First-principles data

r2SCAN predicts that rhombohedral RhLaP2 (R-3m, no. 166) has a reflectance (450 nm) of 46 %, a reflectance (550 nm) of 47 %, a reflectance (633 nm) of 49 % and a reflectance (650 nm) of 50 %. r2SCAN predicts that trigonal AlMn8W3 (P3m1, no. 156) has an elastic constant (C11) of 253 GPa, an elastic constant (C12) of 31.3 GPa, an elastic constant (C13) of 55.5 GPa, an elastic constant (C33) of 314 GPa, an elastic constant (C44) of 94.3 GPa and an elastic constant (C14) of 0.5 GPa. r2SCAN+U predicts that tetragonal MnCoCuO4 (P4122, no. 91) has a nearest neighbours (Co–O) of 1.92 Å, a nearest neighbours (Mn–O) of 1.93 Å and a nearest neighbours (Cu–O) of 1.96 Å. r2SCAN predicts that orthorhombic nickel monophosphide (NiP) (Pbca, no. 61) has a mean interband ε2 from 800 to 2500 nm of 44. HSE06 predicts that monoclinic ordered Cs0.5Rb0.5TlCl2 (P2/m, no. 10) has a calculated least direct gap of 4.38 eV, a calculated band gap with spin-orbit coupling of 4.07 eV and a calculated least direct gap with spin-orbit coupling of 4.20 eV. r2SCAN predicts that tetragonal Pd14CrV (P4/mmm, no. 123) has a mean Bader basin volume (V) of 9.9 Å³, a mean Bader basin volume (Cr) of 10.3 Å³ and a mean Bader basin volume (Pd) of 15.4 Å³. r2SCAN gives hexagonal Al2PdLa6 (P-62m, no. 189) a mean Bader charge (La) of 0.78 e, a mean Bader charge (Pd) of -1.77 e and a mean Bader charge (Al) of -1.45 e. r2SCAN predicts that monoclinic CoHf2P (P21/m, no. 11) has a field gradient Vzz (Co) of -2.36 ×10²¹ V/m², a field gradient's asymmetry (Co) of 0.66, a quadrupole coupling size (Co) of 24.0 MHz, a highest NQR line (Co) of 4.91 MHz, a field gradient Vzz (P) of 0.54 ×10²¹ V/m² and a field gradient's asymmetry (P) of 0.08. r2SCAN+U predicts that HgV4O10 (C2/m) has a formation energy of -2.15 eV per atom. r2SCAN predicts that monoclinic Zr4HfN (C2/c, no. 15) has a bulk modulus of 121 GPa. r2SCAN gives orthorhombic Rh2Zr2Sc (Cmcm, no. 63) a mean Bader charge (Sc) of 1.49 e, a mean Bader charge (Zr) of 0.99 e and a mean Bader charge (Rh) of -1.74 e. r2SCAN gives monoclinic Au2CuF12 (C2/c, no. 15) a formation energy of -1.18 eV per atom. r2SCAN gives Zr6C2N (P-31m) an elastic constant (C11) of 296 GPa, an elastic constant (C12) of 53.8 GPa, an elastic constant (C13) of 58.8 GPa, an elastic constant (C33) of 259 GPa, an elastic constant (C44) of 9.8 GPa and an elastic constant (C15) of 33.9 GPa. r2SCAN gives trigonal TcSr2LiH6 (P-3m1, no. 164) a formation energy of -0.56 eV per atom. r2SCAN+rVV10 gives Sc(ClO4)2(OH)·H2O (P21/c) an electron mass within layers of 17 m_e, an electron density of states mass of 21 m_e, an effective density of conduction states at 300 K of 2.4e+21 per cm³, a distance to the next conduction band of 0.00 eV, a hole density of states mass of 30 m_e and an effective density of valence states at 300 K of 4.1e+21 per cm³. r2SCAN+rVV10 gives Cs2CrAs2 (Ibam) a magnetisation of 0.13 T and a spin polarisation at Fermi level of 100 %.